First-principles data

interstitial O near the SiO2/4H-SiC interfaces on both polar faces (model 3), 0.3 Å into the 4H-SiC from interface 1, the Si face, (0001), of 4H-SiC against SiO2, bonded to 2 Si at charge 0, bonded to 2 Si at charge -2; TASK (remark: one site in one model; the defect moves or rebonds away from this site; its depth differs with its charge; the same calculation in HSE06 missed its lab check); (0/-2) charge transition level above the VBM of 4H-SiC 0.69 eV